PBE0-D3(BJ) predicts that the gas-phase reaction TaBr5 → TaBr4 + Br has an interatomic distance from tantalum to the bromine atom of the leaving ligand in the reactant of 2.469 Å, a total Wiberg-Mayer bond order to the leaving ligand of 0.98, a reciprocal of the compliance constant of the bond that breaks of 180 N/m, a QTAIM charge of the leaving ligand in the reactant of -0.49 e and an unrelaxed electronic dissociation energy of 368 kJ mol⁻¹.